Calculated properties

## BaLu2F8 (barium lutetium fluoride) in C2/m, no. 12
an estimate of Eu²⁺'s light (r2SCAN+U ΔSCF and a learned potential's force constants) results
estimated energy difference between the Eu(II) absorption and emission maxima: 0.09 eV
estimated Eu²⁺ emission bandwidth at 300 K: 117 meV